[MACE-MPA-0 (machine-learned potential)] ScZrP2 (R-3m): lowest optical phonon frequency at Γ (imaginary shown as negative) = 152.9 1/cm
[DFT (r2SCAN)] orthorhombic Ni₄GaAlSn₂ (Pmmm) (remark: without LO-TO splitting): ω_max(Γ) = 288 1/cm
[DFT (PBEsol)] tetragonal ScRhCuSi₂ (I4̄m2): E_f = -0.78 eV per atom
[DFT (PBEsol)] KRbLaBiSe4 (P2/m): average volume per atom = 31.5 A^3/atom
[DFT (PBEsol)] rhombohedral MgZnAl₄O₈ (R3m): static ε_r = 9.0
[optB88-vdW+U] HfTiN2O (I4mm) (remark: doubtful): hole conductivity effective mass (directional harmonic mean) = 0.578 m_e
[DFT (r2SCAN)] rhombohedral LiNa₂BiBr₆ (R3): static ε_r = 9.1
[PET-OMAD-S (machine-learned potential)] rhombohedral In₃Ga₂AsSb₄ (R3m), -0.75% strain applied along the [0001] axis: average volume per atom = 30.7 A^3/atom